amorphous InGaZnO4, O atom (bonded to 2 In and 1 Ga; 2.93 Å from the defect) at an O vacancy (charge 0; the missing O was bonded to 3 In and 1 Zn; nearest metals In at 1.3 Å, In at 2.1 Å, Zn at 2.2 Å, In at 2.9 Å and Ga at 3.0 Å) | r2SCAN (remark: such values missed their lab check; a learned potential made the glass) | quadrupole coupling C_Q of ¹⁷O 5.19 MHz | field-gradient asymmetry η 0.72
Ga2O3 in the amorphous phase, O atom (bonded to 3 Ga; 3.82 Å from the defect) at interstitial H (charge +1; as a hydroxyl; nearest metals Ga at 2.5 Å, Ga at 2.6 Å, Ga at 2.9 Å, Ga at 3.0 Å and Ga at 3.3 Å) | HSE06 on r²SCAN geometries (remark: such values missed their lab check; a learned potential made the glass) | quadrupole coupling C_Q of ¹⁷O 5.74 MHz
a-In–Ga–Zn–O with cation ratio In:Ga:Zn = 1:3:6, O atom (bonded to 1 Ga and 3 Zn; 3.55 Å from the defect) at an O vacancy (charge +2; the missing O was bonded to 1 In and 3 Zn; nearest metals Zn at 2.2 Å, In at 2.4 Å, Zn at 2.8 Å, Ga at 3.0 Å and Zn at 3.0 Å) | r2SCAN (remark: such values missed their lab check; a learned potential made the glass) | quadrupole coupling C_Q of ¹⁷O 2.18 MHz | field-gradient asymmetry η 0.49
amorphous In-Ga-Zn oxide (In:Ga:Zn = 2:1:2), O atom (bonded to 2 In, 1 Ga and 1 Zn at 1.82 to 2.36 Å), defect-free, quenched sample 2 | r²SCAN with semicore states (remark: such values missed their lab check; a learned potential made the glass) | quadrupole coupling C_Q of ¹⁷O 2.56 MHz
amorphous In-Ga-Zn oxide (In:Ga:Zn = 3:1:1), O atom (bonded to 4 In; 3.42 Å from the defect) at an O vacancy (charge +2; the missing O was bonded to 4 In; nearest metals In at 2.3 Å, In at 2.4 Å, In at 2.5 Å, In at 2.6 Å and In at 3.6 Å) | LAK on r²SCAN geometries (remark: such values missed their lab check; a learned potential made the glass) | quadrupole coupling C_Q of ¹⁷O 2.71 MHz
amorphous In-Ga-Zn oxide (In:Ga:Zn = 1:1:2), O atom (bonded to 3 Zn; to 4 Zn without the defect; 2.08 Å from the defect) at an O vacancy (charge +2; the missing O was bonded to 1 In and 3 Zn; nearest metals Zn at 2.0 Å, Zn at 2.0 Å, Zn at 2.3 Å, In at 2.4 Å and In at 3.3 Å) | r2SCAN (remark: such values missed their lab check; a learned potential made the glass; includes a lasting rearrangement of the glass) | quadrupole coupling C_Q of ¹⁷O 4.15 MHz | field-gradient asymmetry η 0.52
a-In–Ga–Zn–O with cation ratio In:Ga:Zn = 2:1:1, O atom (bonded to 3 In and 1 Zn; 2.62 Å from the defect) at an O vacancy holding two H (charge 0; as two H on metals; the missing O was bonded to 3 In and 1 Zn; nearest metals In at 2.0 Å, In at 2.2 Å, In at 2.3 Å, Zn at 3.1 Å and Ga at 3.6 Å) | LAK on r²SCAN geometries (remark: such values missed their lab check; a learned potential made the glass) | quadrupole coupling C_Q of ¹⁷O -2.46 MHz
a-In–Ga–Zn–O with cation ratio In:Ga:Zn = 3:1:2, O atom (bonded to 4 In; 3.51 Å from the defect) at an O vacancy (charge 0; the missing O was bonded to 1 In, 2 Ga and 1 Zn; nearest metals In at 1.7 Å, Ga at 2.0 Å, Zn at 2.1 Å, Ga at 2.2 Å and In at 3.7 Å) | HSE06 on r²SCAN geometries (remark: such values missed their lab check; a learned potential made the glass; it may ionize in a larger cell) | quadrupole coupling C_Q of ¹⁷O -2.95 MHz